Relaxed structures from a DFT study of Mn on Ti's site in TiO2 (I41/amd)

They can include metastable forms, forms that only their symmetry keeps from distorting, and reference structures, such as a clean host or a free molecule. Many lattices were held, and may come from another functional. Learned potentials proposed many of the starting structures, and made any amorphous part.

A supercell with the defect (1 Mn, 108 O and 53 Ti atoms, charge +1, net moment 4 μB), relaxed in HSE06:
162
Lattice="-3.7775 7.5551 9.5809 -7.5551 3.7775 -9.5809 -13.2214 -1.8888 4.7904" pbc="T T T"
O -7.555 2.936 -6.461
O -15.095 2.835 -6.408
O -11.299 2.835 -6.439
Ti -13.218 2.836 -6.004
Ti -9.445 2.84 -6.003
Ti -5.667 2.841 -6.004
O -13.204 4.721 -5.57
O -9.459 4.731 -5.566
O -17.015 2.831 -4.01
O -13.215 2.835 -4.018
O -9.438 2.835 -4.03
O -5.68 2.835 -4.033
O -9.451 6.615 -4
Ti -16.998 4.717 -3.589
Ti -13.227 4.72 -3.597
Ti -9.433 4.727 -3.596
O -15.104 4.713 -3.174
O -11.33 4.72 -3.158
O -7.558 4.722 -3.175
O -17.027 0.941 -1.646
O -13.231 0.941 -1.623
O -9.446 0.945 -1.621
O -5.669 0.95 -1.622
O -1.886 0.92 -1.609
O -20.776 4.722 -1.605
O -16.991 4.724 -1.613
O -13.214 4.738 -1.61
O -9.448 4.74 -1.609
O -5.666 4.716 -1.62
O -13.23 8.503 -1.605
O -9.431 8.502 -1.604
Ti -11.335 8.504 -1.27
Ti -15.112 0.943 -1.212
Ti -11.334 0.934 -1.218
Ti -7.554 0.946 -1.196
Ti -3.777 0.95 -1.201
Ti -18.88 4.723 -1.194
Ti -15.109 4.719 -1.194
Ti -11.332 4.706 -1.213
Ti -7.554 4.722 -1.197
O -18.869 2.839 -0.782
O -15.116 2.826 -0.782
O -11.334 2.835 -0.781
O -7.559 2.835 -0.778
O -3.777 2.832 -0.779
O -18.881 6.613 -0.778
O -15.113 6.607 -0.781
O -7.541 6.608 -0.782
O -11.331 6.669 -0.698
O -11.332 10.347 -0.659
O -15.104 0.939 0.773
O -11.34 0.93 0.777
O -7.553 0.944 0.777
O -3.763 0.945 0.777
O -18.886 4.722 0.783
O -15.085 4.719 0.781
O -11.333 4.688 0.799
O -7.574 4.725 0.783
O -15.118 8.496 0.77
O -11.331 8.55 1.05
Ti -18.88 2.836 1.194
Ti -15.105 2.821 1.196
Ti -11.332 2.76 1.215
Ti -7.556 2.831 1.198
Ti -3.779 2.835 1.196
Ti -22.618 6.603 1.198
Ti -18.862 6.611 1.192
Ti -15.102 6.608 1.192
Ti -7.551 6.61 1.196
Ti -15.094 10.388 1.171
Mn -11.332 10.479 1.24
Ti -11.328 6.461 1.25
O -16.997 2.831 1.613
O -13.221 2.816 1.625
O -9.447 2.819 1.621
O -5.667 2.834 1.614
O -20.769 6.61 1.61
O -16.988 6.609 1.609
O -13.205 6.66 1.611
O -9.458 6.66 1.611
O -13.179 10.351 1.56
O -11.334 -0.971 3.186
O -15.109 2.813 3.175
O -11.336 2.808 3.181
O -7.553 2.826 3.175
O -3.782 2.843 3.175
O -11.333 6.524 3.207
O -18.875 6.611 3.168
O -15.1 6.604 3.168
O -7.561 6.606 3.17
Ti -13.225 -0.953 3.62
Ti -9.445 -0.938 3.59
Ti -17 2.833 3.591
Ti -13.229 2.829 3.601
Ti -9.439 2.834 3.596
Ti -5.666 2.834 3.592
Ti -1.901 2.836 3.592
Ti -20.762 6.606 3.597
Ti -16.992 6.609 3.595
Ti -13.223 6.619 3.607
Ti -9.44 6.622 3.609
Ti -5.668 6.615 3.593
O -13.223 0.911 4.038
O -9.436 0.939 4.015
O -16.991 4.72 4.008
O -13.238 4.705 4.013
O -9.433 4.714 4.013
O -5.673 4.723 4.018
O -20.757 8.499 4.003
O -16.979 8.504 4.002
O -13.183 8.503 4
O -9.48 8.505 4
O -13.226 -0.954 5.614
O -17.004 2.834 5.567
O -13.222 2.825 5.579
O -9.446 2.83 5.574
O -5.661 2.834 5.573
O -20.768 6.608 5.562
O -17.003 6.612 5.562
O -13.234 6.613 5.564
O -9.435 6.617 5.567
O -5.669 6.611 5.57
Ti -13.219 0.954 6.018
Ti -17.004 4.72 5.983
Ti -13.227 4.719 5.985
Ti -9.463 4.714 5.981
Ti -5.709 4.721 5.983
Ti -20.789 8.499 5.963
Ti -17.007 8.505 5.977
Ti -13.213 8.507 5.985
Ti -9.445 8.506 5.988
O -15.114 0.955 6.417
O -11.329 0.95 6.415
O -18.891 4.722 6.405
O -15.114 4.721 6.408
O -11.338 4.729 6.398
O -7.558 4.719 6.4
O -3.777 4.737 6.441
O -22.706 8.465 6.35
O -18.896 8.504 6.396
O -15.111 8.503 6.405
O -11.334 8.5 6.405
O -7.554 8.514 6.405
O -17.003 4.719 7.963
O -13.223 4.719 7.962
O -9.449 4.719 7.957
Ti -15.115 4.724 8.376
Ti -11.337 4.725 8.385
Ti -7.568 4.717 8.386
O -15.109 2.835 8.813
O -18.897 6.611 8.799
O -15.115 6.607 8.803
O -11.333 6.612 8.801
O -7.568 6.611 8.792
O -15.108 4.72 10.365
O -11.33 4.724 10.359
Ti -18.885 6.61 10.782
Ti -15.111 6.581 10.79
Ti -11.325 6.612 10.777
O -16.998 6.591 11.222
O -13.221 6.616 11.203
O -9.432 6.615 11.189
